Simulation summary

Within r²SCAN+rVV10, the etch step (*O)Si(CH3)3 + H2O(g) → *OH + Si(CH3)3(OH)(g) (H2O breaking the last Si-O back bond) on trimethylsilyl-passivated SiO₂ (101) surface (α-cristobalite model) with 2.4 ≡Si-O-SiMe3 and 2.4 OH per nm² (cell area 1.63 nm²) is found to have a zero-point energy correction to the activation barrier, relative to the adsorbed state of -0.01 eV, a ZPE(TS) − ZPE(separated reactants) of 0.10 eV, a zero-point energy correction to the pre-reaction adsorption energy of 0.11 eV and a ZPVE correction to ΔE_rxn (separated products relative to separated reactants) of 0.00 eV. The etch step (*Si)(*SiH)SiCl2 + HCl(g) → (*SiH)SiCl3 + *SiH (HCl breaking the Si-Si back bond; once the site has reacted with 1 HCl) on H-terminated Si(110) (one H per surface Si atom) (in-plane cell area of 1.25 nm²) was studied in r²SCAN+rVV10, where its ΔZPE‡ (relative to the adsorbed state) equals 0.00 eV, its ZPE correction to ETS (referenced to the separated reactants) equals 0.03 eV, its ZPE correction to E_ads (before reaction) equals 0.03 eV and its ZPE(product) − ZPE(separated reactants) equals 0.07 eV.